amorphous InGaZnO4 surface with 6.9 OH nm⁻², etch step *In + *OH + HF(g) + NH3(g) → *In-F + H2O(g) + NH3(g) (HF turning OH into H2O, with NH3 as the proton's relay, with its F going to In), lateral cell area of 1.16 nm² / HSE06-D3(BJ)//r²SCAN+rVV10 (remark: not checked against measurements; a barrierless path may exist; a higher saddle may lie on the way; one patch of a glass that a learned potential made; the saddle covers only a later part of the step; the saddle covers only part of the step; the surface is metastable, as it has a lower form) / reverse barrier (from the adsorbed products): 0.18 eV
gas-phase dissociation SnHMe3⁺ → SnMe3 + H⁺ / ωB97M-V//ωB97X-D3(BJ) (remark: not checked against measurements) / dissociation energy at 0 K: 7.83 eV
single Cl2 molecule on a free-standing nanoporous h-BN monolayer (one N and its three nearest neighbours removed, 6 pore-edge atoms substituted by O) / transition-state theory on rev-vdW-DF2 on r²SCAN+rVV10 geometries (remark: not checked against measurements; rough, by a factor of ten or more; no tunnelling) / log10 of the rate of crossing the barrier through the sheet in s⁻¹ (per opening, from the gas at 1 bar, 25 °C): -23.4 / log10 of the rate of crossing the barrier through the sheet in s⁻¹ (per opening, from the gas at 1 bar, 400 °C): -7.8
reaction Al(iPr-amd)I* → AlI* + iPr-amd* on Al/Ni-terminated NiAl(110), iPr-amd: N,N'-diisopropylacetamidinate / RPBE//rev-vdW-DF2 (remark: this method puts whole depositions too far uphill; a bond is so stretched that an adsorbate may be little more than its pieces) / reaction energy (each species adsorbed separately): 0.99 eV
hydroxylated hexagonal La2O3(0001), with 10.0 OH per nm², butanethiol adsorbed, 1.20 nm² cell / r²SCAN+rVV10 (remark: not checked against measurements; includes a rearrangement of the surface; the slab has a lower form; the surface has many forms, and lower ones may exist) / molecular adsorption energy (negative if bound): -0.82 eV
CH2CCHC adsorbed on the Ru(10-11) surface / rev-vdW-DF2 / net Bader charge on the adsorbate: -0.97 e / work function change on adsorption (one adsorbate per 0.93 nm²): -0.33 eV / highest harmonic wavenumber of the adsorbate: 3026 cm-1
water attack facilitated by H2SO4(aq) on the SiN_x model cluster Si(NHSiH3)2F-NHSiH3 with rupture of the Si–N bond, 3 additional explicit water molecules, 1 M preassociated etchant, associative pathway / ωB97M-V/C-PCM//B3LYP-D4 (remark: this method missed its lab check) / Gibbs energy of the sixth transition state relative to the separated reactants (Si-N breaks, 25 °C): 11.8 kJ/mol / Gibbs energy of the product complex relative to the separated reactants (25 °C): -35.6 kJ/mol
a free-standing (010) film of 4 cation layers cut from polar orthorhombic (Pca21) ZrO2, polar axis c, with 2 × (O replaced by 2 F) on each face per 27 Å² cell / r²SCAN+rVV10 (remark: not checked against measurements; it may have no barrier to the lower form; only metastable) / effective coordination number in cation layer 1 (counted from the face with the higher vacuum level): 6.3 / effective coordination number in cation layer 2 (counted from the face with the higher vacuum level): 6.8 / effective coordination number in cation layer 3 (counted from the face with the higher vacuum level): 6.5 / effective coordination number in cation layer 4 (counted from the face with the higher vacuum level): 6.6
EtI adsorbed on α-cristobalite SiO2(101) with 2.4 OSiMe3 and 2.4 OH per nm², coverage 0.61 per nm², intact / RPBE-D3//r²SCAN+rVV10 (remark: not checked against measurements; one of several forms of this termination) / adsorption energy (negative if bound): -0.46 eV
ordered In0.125Al0.875N (space group No. 8), substitutional Zr impurity at the Al site, alloy with ordered site occupancy, 4b crystallographic site with 4 adjacent nitrogen atoms, 1.90 Å away on average / HSE06 (remark: less sure for a partly filled d or f shell; the host's gap may be too narrow; this method missed its lab check) / transition level above valence band (+1/0): 4.23 eV / transition level below conduction band (+1/0): 0.32 eV
InP, interstitial In, charge +2, spin 1/2, about Td symmetry, nucleus: P with 4 In at 2.54 to 2.57 Å, 6.46 Å from the atom with the most spin, mean of 12 alike / HSE06 / net spin on the atom (in its Voronoi cell): 0.012 electrons / net s spin on the atom (in its PAW sphere): 0.001 electrons / net p spin on the atom (in its PAW sphere): 0.005 electrons
Cl in the core of the Σ13 (320)[001] STGB in FCC Cu, substitutional (Cu replaced), solute loading 4.34 atoms per nm² / r2SCAN (remark: the solute changed the boundary's structure) / shortest Cl-Cu distance: 2.26 Å / Bader charge of the Cl solute: -0.61 e / expansion normal to the boundary, relative to the clean one: 0.47 Å
reaction Ti(N(CH3)2)3(Cp)* → Ti(CH3NCH2)(N(CH3)2)2(Cp)* + H* on Al-terminated γ-TiAl(110) / rev-vdW-DF2 / C-H distance in the transition state (breaking bond): 1.51 Å / magnitude of the transition state's imaginary frequency (rigid slab): 1091 cm-1 / net Bader charge on the adsorbate in the transition state: -1.10 e / zero-point correction to the forward barrier: -0.20 eV
Si (space group No. 227), Si-site Ga impurity at the Frank partial bounding an extrinsic stacking fault, Burgers vector 1/3⟨111⟩, line along ⟨110⟩, fault plane (111), core structure: 5/7 ring, with every atom fourfold, one defect per 15.4 Å of line / r2SCAN (remark: this method missed its lab check) / binding energy to the dislocation (positive if they attract, charge -1): 0.48 eV
SiClI3* → SiI3* + Cl* on the Si-terminated NiSi2(111) surface / harmonic transition-state theory on optB88-vdW//rev-vdW-DF2 (remark: the same calculation in rev-vdW-DF2 missed its lab check on barriers; a lower path, on which other bonds change too, may exist) / log10 of the forward rate constant in s⁻¹ (200 °C): 6.0 / log10 of the forward rate constant in s⁻¹ (300 °C): 7.3 / log10 of the forward rate constant in s⁻¹ (400 °C): 8.2 / log10 of the backward rate constant in s⁻¹ (300 °C, per site at unit coverages): -3.9 / log10 of the reaction probability per collision from the gas (300 °C): -3.1
bimolecular gas-phase exchange Rh(CH2CHCH2)(CO)2 + SiH2Cl2 → RhCl(CO)2 + SiH2ClCH2CHCH2 / ωB97M-V//ωB97X-D3(BJ) / Eckart tunneling factor at the highest transition state (100 °C): 1 / Eckart tunneling factor at the highest transition state (200 °C): 1 / Eckart tunneling factor at the highest transition state (300 °C): 1 / Eckart tunneling factor at the highest transition state (400 °C): 1